First-principles data

At the r2SCAN meta-GGA level, BCr2 (Fddd) shows a net magnetic moment μ of 0.00 μ_B/atom.
According to r2SCAN meta-GGA, PdSc (Fm-3m) has a net magnetic moment μ of 0.00 μ_B/atom.
At the r2SCAN meta-GGA level, PbRh2Th2 (P4/mbm) shows a net magnetic moment μ of 0.00 μ_B/atom.
At the r2SCAN+rVV10 level, Ca3Bi2 (P-3m1) shows a net magnetic moment μ of 0.00 μ_B/atom.
At the rev-vdW-DF2 level, ilmenite-type O3SnZn (R-3) shows a net magnetic moment μ of 0.00 μ_B/atom.
According to r2SCAN meta-GGA, O7Sc2Si2 (P21/m) has a net magnetic moment μ of 0.00 μ_B/atom.
According to r2SCAN meta-GGA, cubic Laves phase Co2Hf has a net magnetic moment μ of 0.68 μ_B/atom.
According to DFT (PBEsol), Ta2PdAl3 (P63/mmc) has a net magnetic moment μ of 0.00 μ_B/atom.
According to r2SCAN meta-GGA, Li2N2Ti (P-3m1) has a net magnetic moment μ of 0.00 μ_B/atom.
According to r2SCAN+rVV10, C2Gd2Re (Pnma) has a net magnetic moment μ of 0.00 μ_B/atom.
At the r2SCAN+U level, CrLiO4Ti (Imma) shows a net magnetic moment μ of 0.00 μ_B/atom.
According to r2SCAN meta-GGA, Fe5Ni (Cmmm) has a net magnetic moment μ of 2.44 μ_B/atom.
At the r2SCAN meta-GGA level, NbZn3Zr4 (P4/mmm) shows a net magnetic moment μ of 0.00 μ_B/atom.
At the r2SCAN meta-GGA level, L12 Pd3Ti shows a net magnetic moment μ of 0.00 μ_B/atom.
At the r2SCAN+U level, InMo4O6 (P4/mbm) shows a net magnetic moment μ of 0.00 μ_B/atom.
According to rev-vdW-DF2, Al2Se5 (C2/m) has a net magnetic moment μ of 0.00 μ_B/atom.